Computed values

When a defect pair of a fluorine atom occupying an oxygen lattice site and a lanthanum atom occupying a zirconium lattice site in zirconium orthosilicate (space group I4₁/amd) (charge +1, spin 1/2, about C1 symmetry, nucleus: La with 7 O at 2.25 to 2.46 Å and 1 F at 2.41 Å, part of the defect, 4.87 Å from the atom with the most spin) is calculated with DFT-HSE06 (remark: the defect's images may have set the spin's place; the isotropic part lacks core polarization), the ¹³⁹La A-tensor principal component (smallest in magnitude) is 3.71 MHz, the principal ¹³⁹La hyperfine coupling of second-largest magnitude is 3.80 MHz and the lanthanum-139 principal hyperfine constant A_zz (largest in magnitude) is 24.6 MHz.
When an O atom (of a hydroxyl; neighbours Zn at 2.04 Å (which has 4 O), In at 2.17 Å (6 O), In at 2.24 Å (5 O); H at 0.979 Å; 0.98 Å from the defect) at interstitial H (charge +1; as a hydroxyl; nearest metals Zn at 2.5 Å, In at 2.5 Å, In at 2.7 Å, In at 2.7 Å and In at 2.8 Å) in non-crystalline In-Zn oxide of metal composition In:Zn = 1:2 (1 eV broadening, energy scale calibrated to ZnO's measured peak) is calculated with r2SCAN with half a core hole (remark: not checked against measurements; a learned potential made the glass), the O K-edge absorption cross section at the 1st of 3 peaks is 0.78 Mb, the X-ray absorption cross-section σ at the 2nd of 3 O K-edge peaks is 1.39 Mb and the O K-edge absorption cross section at the 3rd of 3 peaks is 0.41 Mb.
We ran rev-vdW-DF2 on the band of the O-H stretch of hydrogen-bonded OH bonded to Si (the higher in wavenumber of 2 such; one mode per cell) at the reacting site after the step O-H* + Hf(OiPr)4 → O-Hf(OiPr)3* + iPrOH on hydroxylated α-cristobalite SiO₂(101) (single silanols, 4.9 OH/nm²) (1.6 nm² cell) (remark: not checked against measurements; the product may have lower forms) and found that its integrated IR absorption intensity per cell, polarised along the surface normal is 210 km/mol.
We ran DFT-HSE06 on a defect pair of a strontium atom occupying a zirconium lattice site and a tantalum atom occupying a zirconium lattice site in monoclinic zirconium oxide (space group P2₁/c) (charge -2, spin 1/2, about C1 symmetry, nucleus: O with 3 Zr at 2.07 to 2.36 Å and 1 Ta at 2.27 Å, 2.27 Å from the atom with the most spin) and found that its ¹⁷O A-tensor eigenvalue of smallest magnitude is 2.12 MHz, its intermediate-magnitude principal value of the ¹⁷O hyperfine tensor is 4.25 MHz, its ¹⁷O principal hyperfine coupling constant (largest in magnitude) is -6.99 MHz and its core contribution to the ¹⁷O Fermi contact term is 1.08 MHz.